Calculations on F$_{i}$ diffusion in TaN (P$\bar{6}$m2) (F adjacent to 3 N and 4 Ta at the highest saddle of the three-dimensional diffusion path, with host N shifted out of lattice positions) with r²SCAN yield a shortest F-N interatomic distance of 1.90 Å, a shortest F-Ta interatomic distance of 1.98 Å, a F–vacancy distance (vacancy on the nearest ideal N site) of 1.11 Å and a jump length of F of 1.95 Å.